Calculated properties

[transition-state theory on HSE06-D3(BJ)//r2SCAN+rVV10] amorphous HfO2 with 6.7 OH/nm², tetraisopropoxohafnium adsorbed on a full inhibitor layer of bis(dimethylamino)dimethylsilane (bound by SiMe2(NMe2)2 + H* → SiC4H12N* + C2H7N; 1.7 per nm²), less one molecule per cell,, lateral cell area 1.19 nm², under 10 Pa of gas (remark: not checked against measurements; crowded by its periodic images; one patch of a glass that a learned potential made; with estimated vibrations): lg θeq for molecular adsorption at 250 °C, with no reactions considered = -1.0